DFT results

## Sc6NiGa2 (P-62m), neutral Sc interstitial (Sc_{i}), 27 atoms/cell
r2SCAN+rVV10 results
remark: doubtful: a missing or small moment may come from starting with too little spin, or none
density of electronic states g(E) within roughly 0.4 eV on either side of the Fermi level: 0.931 states/eV per atom
near-EF spin polarization: 4.34 %
net μ_spin per cell: 0.788 Bohr magnetons
largest local spin magnetic moment μ_spin: 0.335 Bohr magnetons